intragranular diffusion of Al in bulk Ru; RPBE (remark: the same calculation in r2SCAN missed its lab check); migration barrier of the Al_Ru–V_Ru complex: 1.97 eV